DFT results

At the HSE06 level, a neutral O_i center in hexagonal ordered Li3As0.5Sb0.5 (space group P-6m2) (periodic cell with 24 atoms) shows a theoretical widest DOS gap near the Fermi level EF of 1.185 eV and a theoretical energy gap between occupied and unoccupied states of 1.185 eV.
According to GAM, a neutral V_Se center (next to 1 Cu, 1 Sc and 2 Zr) in orthorhombic ScCuZrSe4 (space group Imma) (relative to the pure elements, supercell of 28 atoms) (remark: doubtful: it includes the strain energy of another functional's geometry) has an E_f of 2.65 eV.